{"compound": "CoFe", "space_group": "Pm-3m", "system": "(110)[001] shear loading, all other σij = 0", "method": "DFT-PBEsol", "d(Co–Fe) of the most stretched bond at shear strain γ = 0% [Å]": 2.426, "d(Co–Fe) of the most stretched bond at shear strain γ = 1.4% [Å]": 2.443, "d(Co–Fe) of the most stretched bond at shear strain γ = 3.5% [Å]": 2.470, "d(Co–Fe) of the most stretched bond at shear strain γ = 7% [Å]": 2.518, "d(Co–Fe) of the most stretched bond at shear strain γ = 10.5% [Å]": 2.571, "d(Co–Fe) of the most stretched bond at shear strain γ = 14% [Å]": 2.627}